First-principles data

crystal; space group; system; functional; density of electronic states g(E) within roughly 0.4 eV on either side of the Fermi level [states/eV per atom]
hexagonal ordered W0.5Mo0.5N; P6_3/mmc, no. 194; V_W^{0}, 32-atom cell; optB88-vdW; 0.367